Simulation summary

Formula, Space group, Functional, Lowest optical-branch frequency at the BZ center (negative for an imaginary mode) [cm⁻¹]
SnTaV2, Cmcm, r2SCAN, 88.58